Calculated properties

formula	case	method	remark	energy to dissolve cubic bixbyite Gd₂O₃ in the host and precipitate monoclinic ZrO₂ [eV per Gd]	dopant-induced shift in the vacuum-level step ΔE_vac (dopant side minus far side) [eV]
unsupported 6-cation-layer ZrO₂ (001) slab cleaved from the monoclinic P21/c phase	unpassivated slab, 2×1 in-plane supercell, 2 Gd in place of Zr and 1 missing O per 54 Å², dopants in the second cation plane	PBEsol on r2SCAN+rVV10 geometries	not checked against measurements; includes a lasting rearrangement of the host	-0.163	-0.49